Na2BePbP2 [P3m1]
functional: N12
remark: doubtful
direction-averaged optical dielectric constant: 10.44
n_avg (long-wavelength limit, mean over directions): 3.231

orthorhombic KAlO2, (001)-plane biaxial strain: +0.8%
functional: PBEsol
direction-averaged optical dielectric constant: 2.760
n_avg (long-wavelength limit, mean over directions): 1.661
experiment: unstrained KAlO2 (Pbca): refractive index = 1.603 (at 589 nm)

LiScBi2O6 [R3]
functional: PBEsol
remark: doubtful
direction-averaged optical dielectric constant: 6.838
n_avg (long-wavelength limit, mean over directions): 2.615

Ca2Sb2O7 [P21]
functional: r²SCAN
remark: doubtful
direction-averaged optical dielectric constant: 3.923
n_avg (long-wavelength limit, mean over directions): 1.981

Li2ThBi2 [P-3m1]
functional: PBEsol
remark: doubtful
direction-averaged optical dielectric constant: 16.77
n_avg (long-wavelength limit, mean over directions): 4.095

RbSbTe2 [R3m]
functional: PBEsol
remark: doubtful
direction-averaged optical dielectric constant: 13.30
n_avg (long-wavelength limit, mean over directions): 3.647

InGa2Al3N6 [P3m1], -0.75% biaxial strain in the (0001) plane
functional: PBEsol
remark: doubtful
direction-averaged optical dielectric constant: 5.580
n_avg (long-wavelength limit, mean over directions): 2.362

HfPdPb [F-43m]
functional: PBEsol
remark: doubtful
direction-averaged optical dielectric constant: 21.88
n_avg (long-wavelength limit, mean over directions): 4.677